DFT results

cubic iridium [Fm-3m], Br bound to a monovacancy, exposed to Br2 gas at 1 bar, equilibrium vacancy population, compound formation suppressed / PBEsol on rescaled r2SCAN geometries (remark: not checked against measurements) / log10 of the solubility in Br atoms per host atom (100 °C) -61.3 / log10 of the solubility in Br atoms per host atom (400 °C) -35.5 / log10 of the solubility in Br atoms per host atom (800 °C) -23.4